Computed values

Ta10PdPt (C2/m, monoclinic) by r2SCAN -> mean distance from Pd to its 14 nearest neighbours 3.010 Å, mean distance from Pt to its 14 nearest neighbours 3.011 Å